Calculated properties

Task: estimate the optB88-vdW//rev-vdW-DF2 result for the surface reaction CCCHCHCHCO_ads → CCHCHCHCC_ads + O_ads on single-crystal Cu(111) (remark: the same calculation in rev-vdW-DF2 missed its lab check).
Answer: reaction barrier measured from the adsorbed reactant 1.23 eV

Q: What does transition-state theory on rev-vdW-DF2//r²SCAN+rVV10 give for the reaction Ru(tmm)(CO)3 → Ru(tmm)(CO)2* + CO (Ru(tmm)(CO)3 = tricarbonyl(trimethylenemethane)ruthenium) at a full inhibitor layer of benzotriazole (bound by benzotriazole + OH* → C6H4N3* + H2O; 2.1 per nm²), less one molecule per cell, on amorphous SiO2 with 4.1 OH per nm² (1.45 nm² cell, gas at 10 Pa) (remark: not checked against measurements; a lower path may exist; from a constrained structure, not a true saddle; one patch of a glass that a learned potential made; the reference layer relaxed to a lower form; the slab has a lower form; with estimated vibrations)?
A: The log10 of the rate constant from the adsorbed state in s⁻¹ at 250 °C is -8.6.

Q: What does r²SCAN on r²SCAN+rVV10 geometries give for a surface W atom (bonded to H and 10 W, and to Br of the adsorbate; 0.1 Å above the adsorbate-free surface's top heavy atom) beside reacted HBr (split into Br (on W) and H (on W)) on clean W(110) surface (coverage 0.88 × 10¹⁴ cm⁻²) (remark: other products may be lower)?
A: The Bader effective charge of tungsten in the ground state is 0.24 e and the q_Bader(W) with the core hole (hole charge included) is -0.33 e.

Task: estimate the r²SCAN+rVV10 + transition-state theory with a kT/h prefactor result for a regular Al-O bond near the interface of Al2O3 on cation-terminated In0.5Ga0.5As(001) (1.3 Å into the amorphous Al2O3 from interface 1, the upper cation-terminated (001) face of In0.5Ga0.5As against Al2O3, total charge 0, reaction: among the atoms of Al-O + H2, a step that breaks Ga-O, O-Al, O-Al and H-H and forms Ga-H, In-O and O-H) (remark: one path at one site in one model; a more direct path may be much lower; the start differs between HSE06 and r2SCAN; not checked against measurements).
Answer: log10 of the ZPE-corrected forward rate constant in s⁻¹ at 125 °C -11.1 and log10 of the ZPE-corrected forward rate constant in s⁻¹ at 400 °C -1.0

Q: What does r²SCAN give for an O atom (neighbours Ga at 1.82 Å (which has 4 O), Zn at 1.87 Å (4 O), Ga at 1.88 Å (3 O); 3.06 Å from the defect) at an O vacancy (charge 0; the missing O was bonded to 3 Ga; nearest metals Ga at 1.4 Å, Ga at 1.7 Å, Ga at 1.9 Å, Zn at 3.5 Å and Zn at 3.5 Å) in amorphous indium gallium zinc oxide with an atomic ratio of In:Ga:Zn = 1:3:2 (remark: such values missed their lab check; a learned potential made the glass)?
A: The ¹⁷O QCC (C_Q) is 4.53 MHz and the EFG asymmetry parameter η is 0.30.

Q: What does r²SCAN give for vacancy-mediated Al diffusion in cubic hafnium nitride (HfN) (Fm-3m) (N-site substitutional–vacancy pair, vacancy also on the N site) (remark: this method missed its lab check)?
A: The activation energy of diffusion at a fixed vacancy concentration is 2.45 eV.

Q: What does r²SCAN ΔSCF on r²SCAN+rVV10 geometries give for a surface Hf atom (bonded to 6 O, and to O of the adsorbate; 1.6 Å below the adsorbate-free surface's top heavy atom) beside intact adsorbed benzaldehyde on hydroxylated monoclinic HfO2(-111), with 2.3 terminal OH and 2.3 bridging OH per nm² (coverage 0.76 per nm²) (remark: its lab check passed, but had no case like this; less sure for a transition metal in a compound)?
A: The Hf 4f7/2 BE shift from the substrate signal is 0.31 eV, the initial-state contribution to the substrate-referenced hafnium 4f7/2 binding-energy shift is 0.21 eV and the relaxation contribution to the Hf 4f7/2 chemical shift with respect to the substrate peak is 0.10 eV.

Task: estimate the HSE06 result for a pair made of a H interstitial and a N-on-O substitution (H_i–N_O) in alpha-alumina (R-3c) (charge +1, spin 1/2, about C1 symmetry, nucleus: N with 1 H at 1.03 Å and 4 Al at 1.93 to 2.22 Å, part of the defect and with the most spin).
Answer: ¹⁴N HFC principal value A_ii (lowest in magnitude) -17.6 MHz, ¹⁴N principal hyperfine coupling constant (middle by magnitude) -17.7 MHz, principal ¹⁴N hyperfine coupling constant of largest magnitude 88.4 MHz and core polarisation term of the ¹⁴N isotropic HFCC -34.7 MHz

Task: estimate the r²SCAN result for hexagonal silicon nitride (Si3N4) (P63/m) (structure type β-Si3N4, tensile axis ∥ [2-1-10], other σ_ij = 0).
Answer: Si-N bond length (most elongated bond of this type) under a tensile strain of 12.5% 1.843 Å, Si-N bond length (most elongated bond of this type) under a tensile strain of 15% 1.880 Å, Si-N bond length (most elongated bond of this type) under a tensile strain of 17.5% 1.921 Å, Si-N bond length (most elongated bond of this type) under a tensile strain of 20% 1.980 Å, Si-N bond length (most elongated bond of this type) under a tensile strain of 21.6% 2.050 Å and Si-N bond length (most elongated bond of this type) under a tensile strain of 22.5% 2.118 Å

Task: estimate the r²SCAN + T-matrix and Boltzmann transport result for an As-on-Ga substitution (As_Ga) in corundum-type gallium oxide (neutral charge state, isotropic average) (remark: this method missed its lab check; may not be converged in the phonon mesh).
Answer: κ_lat(300 K) at a defect concentration of 1×10¹⁷ cm⁻³ 16.3 W/(m·K), phonon thermal conductivity at 300 K and a defect density of 1 × 10¹⁸ cm⁻³ 16.3 W/(m·K), phononic thermal conductivity at 300 K with 1 × 10¹⁹ defects per cubic centimetre 16.0 W/(m·K), κ_latt(300 K) at a defect concentration of 1×10²⁰ cm⁻³ 14.0 W/(m·K) and phononic thermal conductivity at 300 K with 1 × 10²¹ defects per cubic centimetre 8.73 W/(m·K)

Q: What does r²SCAN give for Ca-Ta co-doped wurtzite AlN with 33.3% Ca and 16.7% Ta on the cation sites (zero stress, one Al24Ca16Ta8N48 special quasirandom structure (SQS), single-domain) (remark: the same calculation in r2SCAN+rVV10 missed its lab check; uncertain, as one strain is very soft)?
A: The d31 piezoelectric coefficient is -9.9 pm/V and the d15 piezoelectric coefficient is -3.8 pm/V.

Task: estimate the one-shot HSE06 on r²SCAN+rVV10 orbitals and geometries result for a free-standing (100) film of 4 cation layers cut from polar orthorhombic (Pca21) Hf0.5Zr0.5O2 (polar axis c, Hf and Zr in alternate planes, with 2 × (O replaced by 2 F) on each face per 26 Å² cell) (remark: not checked against measurements; the k-mesh can miss a band edge).
Answer: E_ea relative to the bulk conduction-band edge (positively polarised face) 4.45 eV and E_vac − E_CBM(bulk) at the negative polar face 4.48 eV

Task: estimate the rev-vdW-DF2 result for C14 Al2Hf (P63/mmc).
Answer: shortest Al-Al interatomic distance 2.551 Å, minimum Al-Hf distance 3.072 Å and shortest Hf-Hf interatomic distance 3.220 Å

Q: What does CCSD(T)//ωB97X-D3(BJ) give for gaseous MoHF4 (name: tetrafluorohydridomolybdenum) (remark: not checked against measurements; lacks the spin-orbit correction)?
A: The adiabatic IE with rearrangement upon ionization is 9.36 eV.

Task: estimate the r²SCAN on PBEsol geometries result for randomly placed Ru atoms on Al sites in tetragonal Al3Ru2 (I4/mmm) (defect-to-lattice-site ratio 12.0:100, corresponding to 20% of the aluminum positions) (remark: run without spin, though such a defect may be magnetic; a cell changed shape, which a film might not allow).
Answer: estimated relative weight of Al states in the Fermi-level PDOS 1 % and estimated relative weight of Ru states in the Fermi-level PDOS 99 %

Q: What does r²SCAN give for a Zn atom (bonded to 4 O; 2.67 Å from the defect) at interstitial H (charge -1; as a hydroxyl; nearest metals Zn at 2.6 Å, Zn at 2.7 Å, In at 2.7 Å, In at 2.9 Å and Zn at 3.4 Å) in amorphous InGaZnO4 (remark: such values missed their lab check; a learned potential made the glass; it may ionize in a larger cell; metals trap two of the electrons, and in HSE06 such forms are almost never as stable as charge +1)?
A: The ⁶⁷Zn quadrupolar coupling constant C_Q is -18.2 MHz and the EFG asymmetry parameter η is 0.84.

Task: estimate the HISS result for a N antisite on the Ga site (N_Ga) in wurtzite gallium nitride (P63mc) (μ_tot(q = +2) = 0 μB, μ_tot(q = +1) = 1 μB, q = +1 in a metastable atomic configuration).
Answer: mass-weighted lattice relaxation ΔQ between the +2 and +1 charge states 3.62 amu^½ Å and maximum atomic displacement between charge states +2 and +1 0.34 Å

Q: What does HSE06 (relaxed in HSE06) give for nitrogen substituting for oxygen in amorphous indium gallium zinc oxide (In:Ga:Zn = 1:1:2) (O site, d(O–Zn) = 1.96, 1.97, 2.12 Å and d(O–In) = 2.17 Å in the defect-free cell) (remark: a learned potential made the glass; not checked against measurements, and a related check on crystals missed; the RPA puts such levels lower in energy; one site in one model)?
A: The E_CBM - E(+/-) is 1.23 eV.

Q: What does optB88-vdW//rev-vdW-DF2 give for the (130) facet of orthorhombic zirconium disilicide (ZrSi2) (Cmcm) (outer planes as cut: Zr/Si/Si/Zr at depths of 0.0/0.1/1.0/1.1 Å, axes: 3.7 × 14.8 × 3.7 Å) (remark: not checked against measurements)?
A: The work function φ is 3.6 eV.
Measurements on ZrSi2 (Cmcm) find a work function of 3.9 eV (approximate mid-value of reported values).

Task: estimate the transition-state theory on optB88-vdW//r²SCAN+rVV10 result for the reaction [C6H12BO2]* + MoCl5 → Cl* + [C6H12BO2]MoCl4* at a full inhibitor layer of pinacolborane (bound by HBpin → BC6H12O2* + ½ H2; 2.6 per nm²) on bare Mo(110) (1.54 nm² cell, gas at 10 Pa) (remark: not checked against measurements; each molecule is taken to wait as the bound ion; from a constrained structure, not a true saddle; the adsorbed precursor is ionized, so this holds only at about one per cell; the final products' energy is unknown; with estimated vibrations).
Answer: log10 of the net rate per site in s⁻¹ at 250 °C, ignoring competing reactions -24.3, log10 of the net rate per site in s⁻¹ at 400 °C, ignoring competing reactions -16.2 and log10 of the net rate per site in s⁻¹ at 550 °C, ignoring competing reactions -12.2

Q: What does r²SCAN give for InAs:Te (F-43m, N_Te = 5.6×10²⁰ cm⁻³, 3.12% of As sites) (ordered doping with neutral centers, lattice parameters constrained to undoped r2SCAN+rVV10 values, excluding spin-orbit coupling) (remark: the same calculation in HSE06 missed its lab check)?
A: The calculated shift in bandgap energy from the undoped to the doped crystal (host-like band edges) is 0.033 eV.

Task: estimate the HSE06 (relaxed in HSE06) result for V_O in a-In-Ga-Zn-O (In:Ga:Zn = 5:1:3) (model 5 (168 atoms/cell), Fermi level at E_C, reservoir ½O2) (remark: a learned potential made the glass; not checked against measurements).
Answer: E_f + E_m (lowest formation energy, long-range migration barrier), q = +2 2.94 eV

Q: What does HSE06 on r²SCAN+rVV10 geometries give for Sn-doped m-HfO2 (P21/c), 3.12 cat% Sn (zero pressure, one Hf31SnO64 SQS) (remark: not checked against measurements)?
A: The relative energy with respect to the ferroelectric Pca2_1 phase is -67.3 meV per formula unit.

Q: What does PBEsol give for polar orthorhombic (Pca21) Hf0.5Zr0.5O2 with uncompensated vacancies on 3.12% of the O sites ((001) film at +2% biaxial strain, one quasi-random Hf16Zr16O62 cell, single domain, axis 1 the long one and 3 along the polarization as counted from fluorite) (remark: not checked against measurements)?
A: The piezoelectric stress constant e33 is -2.36 C m⁻², the piezoelectric stress constant e31 is -2.39 C m⁻², the piezoelectric stress constant e32 is -1.81 C m⁻², the piezoelectric stress constant e15 is -0.48 C m⁻² and the piezoelectric stress constant e24 is 0.55 C m⁻².